DFT results

ZrSiO$_4$ [I4$_1$/amd], La$_{\mathrm{Zr}}$, most favourable atomic arrangement for each defect charge
functional: HSEsol
remark: not checked against measurements
(0/1−) defect level above the top of the valence band: 0.43 eV
pressure coefficient of ε(0/-1) − E$_V$: -3 meV/GPa
pressure dependence of the (0/-1) level depth below E$_C$, d(E$_C$ − E$_T$)/dP: 28 meV/GPa

in-layer Hf interstitial defect in free-standing ML 1T-HfS$_2$
functional: r2SCAN+rVV10
remark: such values missed their lab check
(2+/1+) defect level above the top of the valence band: 0.98 eV
(2+/1+) defect level below the bottom of the conduction band: 0.65 eV
vacuum-aligned ε(+2/+1): -5.73 eV

ZnInGaO4 [R3m], Hf on Ga's site
functional: r2SCAN with HSE06 band edges + a hydrogenic model with r2SCAN's band mass
remark: spin-orbit coupling matters here, and is left out; less sure for a partly filled d or f shell; the host's gap may be too narrow; this method missed its lab check
(1+/0) defect level above the top of the valence band: 3.00 eV
(1+/0) defect level below the bottom of the conduction band: 0.03 eV

InAl7N8 [Cm], Si on N's site, an ordered alloy, on the 2a site with 4 Al neighbours at a mean 1.94 Å
functional: DD-RSH-CAM
remark: this method missed its lab check
(1+/0) defect level above the top of the valence band: 2.45 eV
(1+/0) defect level below the bottom of the conduction band: 2.77 eV
(0/1−) defect level above the top of the valence band: 3.13 eV
(0/1−) defect level below the bottom of the conduction band: 2.10 eV

ScAl7N8 [Cm], Cr on Sc's site, an ordered alloy
functional: HSE06
remark: less sure for a partly filled d or f shell; a charge may not be stable; the host's gap may be too narrow; this method missed its lab check
(1−/2−) defect level above the top of the valence band: 5.18 eV
(1−/2−) defect level below the bottom of the conduction band: 0.20 eV

YAG (Y3Al5O12) [Ia-3d], Hf on Y's site
functional: DD-RSH-CAM
remark: spin-orbit coupling matters here, and is left out; less sure for a partly filled d or f shell; a lower state may be missing; the carriers may be the host's own; a charge may not be stable; the host's gap may be too wide; this method missed its lab check
(0/1−) defect level above the top of the valence band: 7.63 eV
(0/1−) defect level below the bottom of the conduction band: 0.46 eV

3R-MoS$_2$ [R3m], Ge$_{\mathrm{S}}$, lattice site of multiplicity 3 and Wyckoff letter a, bonded to 3 Mo, bond lengths averaging 2.40 Å
functional: r2SCAN+rVV10 with HSE06 band edges
remark: not converged with the cell's size
(0/1−) defect level above the top of the valence band: 0.24 eV
(0/1−) defect level below the bottom of the conduction band: 1.19 eV

α-Al$_2$O$_3$ [R$\bar{3}$c], V$_{\mathrm{Al}}$, most favourable atomic arrangement for each defect charge
functional: HSE06
remark: not checked against measurements
(1−/2−) defect level above the top of the valence band: 1.63 eV
pressure coefficient of ε(-1/-2) − E$_V$: 4 meV/GPa
pressure dependence of the (-1/-2) level depth below E$_C$, d(E$_C$ − E$_T$)/dP: 48 meV/GPa

B-Ta$_2$O$_5$, Cu$_{\mathrm{i}}$
functional: r2SCAN with HSE06 band edges + a hydrogenic model with r2SCAN's band mass
remark: a lower state may be missing; less sure for a partly filled d or f shell; the host's gap is unsure
(1+/0) defect level above the top of the valence band: 4.71 eV
(1+/0) defect level below the bottom of the conduction band: 0.03 eV

ZB InP, Pd$_{\mathrm{i}}$
functional: G0W0@r2SCAN + r2SCAN+rVV10 relaxation energies
remark: a lower state may be missing; less sure for a partly filled d or f shell; not converged with the cell's size; not checked against measurements
(1+/0) defect level above the top of the valence band: 0.17 eV

4H-SiC [P6$_3$mc], B$_{\mathrm{Si}}$, 2b site, CN = 4 (C), d$_{avg}$ = 1.89 Å
functional: r2SCAN with HSE06 band edges + a hydrogenic model with r2SCAN's band mass
remark: the host's gap may be too narrow; this method missed its lab check
(0/1−) defect level above the top of the valence band: 0.15 eV
(0/1−) defect level below the bottom of the conduction band: 2.99 eV
lab value: SiC (4H, P63mc): defect level above the valence band = 300 meV (for B, acceptor, shallowest site), defect level above the valence band = 647 meV (for B, acceptor, photoluminescence)

ZrO2 [Pca21], Cu on Zr's site
functional: DD-RSH-CAM
remark: less sure for a partly filled d or f shell; the carriers may be the host's own; a charge may not be stable; this method missed its lab check
(4+/3+) defect level above the top of the valence band: 1.13 eV
(4+/3+) defect level below the bottom of the conduction band: 5.34 eV

Pd substitutional at the Pt site of freestanding single-layer 1T-PtSe$_2$
functional: r2SCAN+rVV10+SOC
remark: such values missed their lab check
(0/1−) defect level above the top of the valence band: 1.50 eV
(0/1−) defect level below the bottom of the conduction band: -0.11 eV
vacuum-aligned ε(0/-1): -4.25 eV

rutile (TiO$_2$), Sr$_{\mathrm{Ti}}$
functional: HSE06
remark: the host's gap is unsure
(0/1−) defect level above the top of the valence band: 0.25 eV
(0/1−) defect level below the bottom of the conduction band: 3.16 eV
(1−/2−) defect level above the top of the valence band: 0.51 eV
(1−/2−) defect level below the bottom of the conduction band: 2.90 eV

fluorine adatom on free-standing single-layer 1T-ZrS$_2$
functional: r2SCAN+rVV10
remark: depends on the cell's size; the same atoms are lower as another defect; one charge is never the lowest in HSE06 (negative U); such values missed their lab check
(1+/0) defect level above the top of the valence band: -0.04 eV
(1+/0) defect level below the bottom of the conduction band: 1.58 eV
vacuum-aligned ε(+1/0): -6.84 eV

α-quartz SiO2 [P3221], Te on O's site, net spin 2 μB at charge +2 and 1 μB at charge +1, in a metastable form at charge +1
functional: HSE06
(2+/1+) defect level above the top of the valence band: 2.38 eV
(2+/1+) defect level below the bottom of the conduction band: 5.45 eV

hexagonal La$_2$O$_3$ [P$\bar{3}$m1], Mo$_{\mathrm{La}}$
functional: HSE06
remark: less sure for a partly filled d or f shell; r2SCAN misplaces the host's 4f levels; the host's gap may be too narrow
(3+/2+) defect level above the top of the valence band: 2.35 eV
(3+/2+) defect level below the bottom of the conduction band: 2.93 eV
(2+/1+) defect level above the top of the valence band: 3.21 eV
(2+/1+) defect level below the bottom of the conduction band: 2.07 eV
(1+/1−) defect level above the top of the valence band: 3.71 eV
(1+/1−) defect level below the bottom of the conduction band: 1.56 eV

cubic Y$_2$O$_3$, V$_{\mathrm{Y}}$, most favourable atomic arrangement for each defect charge
functional: HSE06
remark: its two charges lie on unlike sites or axes; not checked against measurements
(0/3−) defect level above the top of the valence band: 1.81 eV
pressure coefficient of ε(0/-3) − E$_V$: 19 meV/GPa
pressure dependence of the (0/-3) level depth below E$_C$, d(E$_C$ − E$_T$)/dP: 10 meV/GPa

zincblende GaP [F$\bar{4}$3m], As$_{\mathrm{i}}$
functional: HSE06
remark: a lower state may be missing; a charge may not be stable; the guest may have taken a host atom's site; this method missed its lab check
(3+/1+) defect level above the top of the valence band: 0.10 eV
(3+/1+) defect level below the bottom of the conduction band: 2.16 eV

Cl on Se's site in free-standing monolayer SnSe (puckered)
functional: rev-vdW-DF2
remark: depends on the cell's size; the same atoms are lower as another defect; one charge is never the lowest in HSE06 (negative U); such values missed their lab check
(0/1−) defect level above the top of the valence band: 0.88 eV
(0/1−) defect level below the bottom of the conduction band: 0.13 eV
vacuum-aligned ε(0/-1): -3.65 eV

S interstitial defect inside an unsupported 2H-WS$_2$ monolayer with 2% in-plane biaxial compressive strain
functional: r2SCAN+rVV10+SOC
remark: the same atoms are lower as another defect; such values missed their lab check
(0/1−) defect level above the top of the valence band: 1.68 eV
(0/1−) defect level below the bottom of the conduction band: 0.09 eV
vacuum-aligned ε(0/-1): -3.98 eV

GeAsSe [Pnna], O$_{\mathrm{i}}$
functional: DD-RSH-CAM
remark: a lower state may be missing; this method missed its lab check
(0/2−) defect level above the top of the valence band: 2.08 eV
(0/2−) defect level below the bottom of the conduction band: 0.40 eV

rocksalt MgO, Ag$_{\mathrm{i}}$
functional: DD-RSH-CAM
remark: a lower state may be missing; less sure for a partly filled d or f shell; the host's gap may be too wide; this method missed its lab check
(2+/1+) defect level above the top of the valence band: 1.99 eV
(2+/1+) defect level below the bottom of the conduction band: 6.54 eV
(1+/0) defect level above the top of the valence band: 7.10 eV
(1+/0) defect level below the bottom of the conduction band: 1.43 eV
(0/1−) defect level above the top of the valence band: 7.75 eV
(0/1−) defect level below the bottom of the conduction band: 0.77 eV

one N atom replacing one O atom in amorphous Ga-Zn oxide (Ga:Zn atomic ratio 2:1), Ga–O bond distances of 1.86, 1.92 and 2.02 Å at this oxygen site before the defect is introduced
functional: HSE06
remark: a learned potential made the glass; not checked against measurements, and a related check on crystals missed; one site in one model; includes a lasting rearrangement of the glass
(1+/1−) defect level above the top of the valence band: 1.23 eV